HSE06 gives a missing carbon atom neighboring boron at the carbon position in 4H-SiC (space group P6₃mc, no. 186) (in its lowest form at each charge) (remark: not checked against measurements) a variation in defect formation energy with Fermi level at the top of the valence band, charge state +1, isotropic volume change of -1.5% of 85 meV, a variation in defect formation energy with Fermi level at the top of the valence band, charge state +1, isotropic volume change of +1.5% of -95 meV, a change in defect formation energy at -2% biaxial strain in the (001) plane for charge state +1, with the Fermi level at the VBM of 174 meV, a change in defect formation energy at +2% biaxial strain in the (001) plane for charge state +1, with the Fermi level at the VBM of -139 meV, a strain-induced shift in formation energy for the lowest-energy defect orientation, uniaxial stress along [100], -1% strain, q = +1, EF = E_VBM of 68 meV and a strain-induced shift in formation energy for the lowest-energy defect orientation, uniaxial stress along [100], +1% strain, q = +1, EF = E_VBM of -24 meV.

HSE06 gives Nb on Mg's site in MgO (space group Fm-3m) (in its lowest form at each charge) (remark: the supercell may bias an open shell's anisotropy; not checked against measurements) a variation in defect formation energy with Fermi level at the top of the valence band, charge state +1, isotropic volume change of -1.5% of 106 meV, a variation in defect formation energy with Fermi level at the top of the valence band, charge state +1, isotropic volume change of +1.5% of -100 meV, a strain-induced change in formation energy of the defect in charge state +1 with the Fermi level at the valence band maximum, most favourable orientation, (001) biaxial strain of -2% of 221 meV, a strain-induced change in formation energy of the defect in charge state +1 with the Fermi level at the valence band maximum, most favourable orientation, (001) biaxial strain of +2% of -156 meV, a strain-induced shift in formation energy for the lowest-energy defect orientation, uniaxial stress along [110], -1% strain, q = +1, EF = E_VBM of 68 meV and a strain-induced shift in formation energy for the lowest-energy defect orientation, uniaxial stress along [110], +1% strain, q = +1, EF = E_VBM of -5 meV.

HSE06 gives a tantalum substitutional in diamond cubic Si (in its lowest form at each charge) a variation in defect formation energy with Fermi level at the top of the valence band, charge state +1, isotropic volume change of -1.5% of 4 meV, a variation in defect formation energy with Fermi level at the top of the valence band, charge state +1, isotropic volume change of +1.5% of -11 meV, a strain-induced change in formation energy of the defect in charge state +1 with the Fermi level at the valence band maximum, most favourable orientation, (001) biaxial strain of -2% of 59 meV, a strain-induced change in formation energy of the defect in charge state +1 with the Fermi level at the valence band maximum, most favourable orientation, (001) biaxial strain of +2% of 112 meV, a strain-induced shift in formation energy for the lowest-energy defect orientation, uniaxial stress along [110], -1% strain, q = +1, EF = E_VBM of 9 meV and a strain-induced shift in formation energy for the lowest-energy defect orientation, uniaxial stress along [110], +1% strain, q = +1, EF = E_VBM of -26 meV.

HSE06 predicts that S on N's site in wurtzite AlN (space group P63mc) (in its lowest form at each charge) (remark: not checked against measurements) has a formation energy relative to the unstrained crystal at -1.5% hydrostatic volume strain, defect charge 0 of 291 meV, a formation energy relative to the unstrained crystal at +1.5% hydrostatic volume strain, defect charge 0 of -286 meV, a formation energy at -2% (001) biaxial strain relative to the unstrained crystal, q = 0 of 473 meV, a formation energy at +2% (001) biaxial strain relative to the unstrained crystal, q = 0 of -492 meV, a formation energy at -1% strain under [100] uniaxial stress relative to the unstrained crystal, charge state 0, energetically most favourable orientation of 75 meV and a formation energy at +1% strain under [100] uniaxial stress relative to the unstrained crystal, charge state 0, energetically most favourable orientation of -91 meV.

HSE06 predicts that tungsten at the tin position in rutile SnO₂ (space group P4₂/mnm, no. 136) (in its lowest form at each charge) (remark: not checked against measurements) has a variation in defect formation energy with Fermi level at the top of the valence band, charge state +2, isotropic volume change of -1.5% of -75 meV, a variation in defect formation energy with Fermi level at the top of the valence band, charge state +2, isotropic volume change of +1.5% of 69 meV, a change in defect formation energy at -2% biaxial strain in the (001) plane for charge state +2, with the Fermi level at the VBM of -131 meV, a change in defect formation energy at +2% biaxial strain in the (001) plane for charge state +2, with the Fermi level at the VBM of 69 meV, a strain-induced shift in formation energy for charge state q = +2 with EF at the valence band maximum, uniaxial stress along [100], ε = -1% of -16 meV and a strain-induced shift in formation energy for charge state q = +2 with EF at the valence band maximum, uniaxial stress along [100], ε = +1% of 7 meV.

PBEsol predicts that silicon at the tantalum position in θ-TaN (space group P6̄m2, no. 187) (remark: a doubtful electronic state; not checked against measurements) has a change in defect formation energy at -1.5% volumetric strain under hydrostatic deformation of -59 meV, a change in defect formation energy at +1.5% volumetric strain under hydrostatic deformation of 45 meV, an E_f(ε) − E_f(0) for biaxial strain ε = -2% in the (001) plane of -346 meV, an E_f(ε) − E_f(0) for biaxial strain ε = +2% in the (001) plane of 213 meV, a ΔE^f (σ ∥ [100], ε = -1%) of -46 meV and a ΔE^f (σ ∥ [100], ε = +1%) of 54 meV.

HSE06 predicts that a missing oxygen atom neighboring tungsten at the hafnium position in monoclinic HfO₂ (in its lowest form at each charge) (remark: the supercell may bias an open shell's anisotropy; not checked against measurements) has a variation in defect formation energy with Fermi level at the top of the valence band, charge state +1, isotropic volume change of -1.5% of -108 meV, a variation in defect formation energy with Fermi level at the top of the valence band, charge state +1, isotropic volume change of +1.5% of 86 meV, a change in defect formation energy at -2% biaxial strain in the (001) plane for charge state +1, with the Fermi level at the VBM of -377 meV, a change in defect formation energy at +2% biaxial strain in the (001) plane for charge state +1, with the Fermi level at the VBM of 174 meV, a strain-induced shift in formation energy for charge state q = +1 with EF at the valence band maximum, uniaxial stress along [100], ε = -1% of -60 meV and a strain-induced shift in formation energy for charge state q = +1 with EF at the valence band maximum, uniaxial stress along [100], ε = +1% of 55 meV.

HSE06 predicts that Cu on Zn's site next to interstitial Li in wurtzite ZnO (space group P63mc) (in its lowest form at each charge) (remark: not checked against measurements) has a variation in defect formation energy with Fermi level at the top of the valence band, charge state +1, isotropic volume change of -1.5% of 75 meV, a variation in defect formation energy with Fermi level at the top of the valence band, charge state +1, isotropic volume change of +1.5% of -77 meV, a change in defect formation energy at -2% biaxial strain in the (001) plane for charge state +1, with the Fermi level at the VBM of 115 meV, a change in defect formation energy at +2% biaxial strain in the (001) plane for charge state +1, with the Fermi level at the VBM of -118 meV, a strain-induced shift in formation energy for the lowest-energy defect orientation, uniaxial stress along [100], -1% strain, q = +1, EF = E_VBM of 19 meV and a strain-induced shift in formation energy for the lowest-energy defect orientation, uniaxial stress along [100], +1% strain, q = +1, EF = E_VBM of -21 meV.

HSE06 gives Rh on Hf's site in HfZrO4 (space group Pc) (an ordered alloy, in its lowest form at each charge) (remark: the supercell may bias an open shell's anisotropy; not checked against measurements) a formation energy relative to the unstrained crystal at -1.5% hydrostatic volume strain, defect charge 0 of -17 meV, a formation energy relative to the unstrained crystal at +1.5% hydrostatic volume strain, defect charge 0 of 4 meV, a formation energy at -2% (001) biaxial strain relative to the unstrained crystal, q = 0 of -57 meV, a formation energy at +2% (001) biaxial strain relative to the unstrained crystal, q = 0 of -37 meV, a strain-induced shift in formation energy for charge state q = 0, uniaxial stress along [100], ε = -1% of 21 meV and a strain-induced shift in formation energy for charge state q = 0, uniaxial stress along [100], ε = +1% of -35 meV.

HSE06 predicts that Al on As's site in zinc-blende AlAs (space group F-43m) (in its lowest form at each charge) (remark: not checked against measurements) has a formation energy relative to the unstrained crystal at -1.5% hydrostatic volume strain, defect charge 0 of 73 meV, a formation energy relative to the unstrained crystal at +1.5% hydrostatic volume strain, defect charge 0 of -73 meV, a formation energy relative to the unstrained crystal at -2% biaxial strain in the (001) plane, most stable orientation, defect charge 0 of -51 meV, a formation energy relative to the unstrained crystal at +2% biaxial strain in the (001) plane, most stable orientation, defect charge 0 of -159 meV, a formation energy at -1% strain under [110] uniaxial stress relative to the unstrained crystal, charge state 0, energetically most favourable orientation of 4 meV and a formation energy at +1% strain under [110] uniaxial stress relative to the unstrained crystal, charge state 0, energetically most favourable orientation of -66 meV.

HSE06 gives a vacancy of O next to a vacancy of O in monoclinic ZrO2 (space group P21/c) (in its lowest form at each charge) (remark: not checked against measurements) a formation energy relative to the unstrained crystal at -1.5% hydrostatic volume strain, defect charge 0 of -30 meV, a formation energy relative to the unstrained crystal at +1.5% hydrostatic volume strain, defect charge 0 of 9 meV, a formation energy at -2% (001) biaxial strain relative to the unstrained crystal, q = 0 of -28 meV, a formation energy at +2% (001) biaxial strain relative to the unstrained crystal, q = 0 of -110 meV, a strain-induced shift in formation energy for charge state q = 0, uniaxial stress along [100], ε = -1% of 0 meV and a strain-induced shift in formation energy for charge state q = 0, uniaxial stress along [100], ε = +1% of -9 meV.

HSE06 gives bismuth at the hafnium position in zircon-type HfSiO₄ (in its lowest form at each charge) (remark: the supercell may bias an open shell's anisotropy; not checked against measurements) a formation energy relative to the unstrained crystal at -1.5% hydrostatic volume strain, defect charge 0 of 174 meV, a formation energy relative to the unstrained crystal at +1.5% hydrostatic volume strain, defect charge 0 of -172 meV, a formation energy at -2% (001) biaxial strain relative to the unstrained crystal, q = 0 of 293 meV, a formation energy at +2% (001) biaxial strain relative to the unstrained crystal, q = 0 of -277 meV, a strain-induced shift in formation energy for charge state q = 0, uniaxial stress along [100], ε = -1% of 69 meV and a strain-induced shift in formation energy for charge state q = 0, uniaxial stress along [100], ε = +1% of -67 meV.

PBEsol gives copper at the titanium position in rocksalt TiC (space group Fm3̄m, no. 225) (remark: not checked against measurements) a change in defect formation energy at -1.5% volumetric strain under hydrostatic deformation of -24 meV, a change in defect formation energy at +1.5% volumetric strain under hydrostatic deformation of 19 meV, an E_f(ε) − E_f(0) for biaxial strain ε = -2% in the (001) plane of -116 meV, an E_f(ε) − E_f(0) for biaxial strain ε = +2% in the (001) plane of -21 meV, a ΔE^f (σ ∥ [100], ε = -1%) of -20 meV and a ΔE^f (σ ∥ [100], ε = +1%) of -3 meV.

PBEsol gives Ga on Ru's site in B2 RuAl (space group Pm-3m) (remark: not checked against measurements) a change in defect formation energy at -1.5% volumetric strain under hydrostatic deformation of 57 meV, a change in defect formation energy at +1.5% volumetric strain under hydrostatic deformation of -60 meV, an E_f(ε) − E_f(0) for biaxial strain ε = -2% in the (001) plane of 49 meV, an E_f(ε) − E_f(0) for biaxial strain ε = +2% in the (001) plane of -107 meV, a ΔE^f (σ ∥ [100], ε = -1%) of 10 meV and a ΔE^f (σ ∥ [100], ε = +1%) of -17 meV.

PBEsol predicts that titanium at the nickel position in NiSi₂ (space group Fm3̄m, no. 225) (remark: not checked against measurements) has a change in defect formation energy at -1.5% volumetric strain under hydrostatic deformation of 162 meV, a change in defect formation energy at +1.5% volumetric strain under hydrostatic deformation of -158 meV, an E_f(ε) − E_f(0) for biaxial strain ε = -2% in the (001) plane of 193 meV, an E_f(ε) − E_f(0) for biaxial strain ε = +2% in the (001) plane of -67 meV, a ΔE^f (σ ∥ [100], ε = -1%) of 26 meV and a ΔE^f (σ ∥ [100], ε = +1%) of -10 meV.

HSE06 gives carbon at the nitrogen position in β-Si₃N₄ (in its lowest form at each charge) (remark: the supercell may bias an open shell's anisotropy; not checked against measurements) a formation energy relative to the unstrained crystal at -1.5% hydrostatic volume strain, defect charge 0 of 100 meV, a formation energy relative to the unstrained crystal at +1.5% hydrostatic volume strain, defect charge 0 of -99 meV, a formation energy at -2% (001) biaxial strain relative to the unstrained crystal, q = 0 of 354 meV, a formation energy at +2% (001) biaxial strain relative to the unstrained crystal, q = 0 of -365 meV, a formation energy at -1% strain under [100] uniaxial stress relative to the unstrained crystal, charge state 0, energetically most favourable orientation of 51 meV and a formation energy at +1% strain under [100] uniaxial stress relative to the unstrained crystal, charge state 0, energetically most favourable orientation of -53 meV.